First-principles data

Calculations on Nb4 Ni3 Pt1 in #42 with PBEsol yield a ΔEf of -0.27 eV atom⁻¹.
With LDA, we obtain for Y2Fe2CSi2 in C2/m (remark: doubtful: it includes the strain energy of another functional's geometry) a ΔEf of -0.82 eV atom⁻¹.
With HSE06, we obtain for inverse perovskite Sr3SnO a ΔEf of -1.58 eV atom⁻¹.
With PBEsol, we obtain for Dy1 In4 Ti2 in #139 a ΔEf of -0.33 eV atom⁻¹.
With MACE-MPA-0 (machine-learned potential), we obtain for YSc3Al2N6 in Cm a ΔEf of -1.55 eV atom⁻¹.
With HSE06, we obtain for Ni2 Ti3 W1 in #123 (remark: doubtful: it includes the strain energy of another functional's geometry) a ΔEf of -0.19 eV atom⁻¹.
With rVV10, we obtain for Hf3 Se10 Ti1 Zr1 in #8 a ΔEf of -1.24 eV atom⁻¹.
With r2SCAN+SOC, we obtain for B6 Lu1 Mg1 Sc1 in #187 a ΔEf of -0.62 eV atom⁻¹.